We ran LAK on ordered Ba0.875Sr0.125O (#187) (remark: doubtful: it includes the strain energy of another functional's geometry) and found that its excess enthalpy over a mechanical mixture of P63/mmc BaO and P63/mmc SrO is 12.73 meV/atom.
We ran mBEEF on Ba2SrO3 (Cmcm) and found that its excess enthalpy over a mechanical mixture of P63/mmc BaO and P63/mmc SrO is 13.57 meV/atom.